Computed values

Task: estimate the hybrid DFT (HSE06) result for PbFCl-type barium hydride chloride.
Answer: calculated E_g (direct) 4.53 eV, density ρ 4.11 g/cc and energy above the lowest-energy combination of other phases -32 meV/atom
In experiments on it, the density is 4.08 g/cm³ (PbClF type, 298 K).

Task: estimate the r2SCAN+rVV10 result for PbB2O3F2 (P21).
Answer: enthalpy of formation -2.6 eV/atom

Q: What does DFT-PBE give for cobalt diphosphide (Pnnm) (no spin)?
A: The mean atomic volume is 13 A^3/atom.

Q: What does hybrid DFT (HSE06) give for RbAu2IBr6 (P1)?
A: The calculated E_g (direct) is 1.61 eV.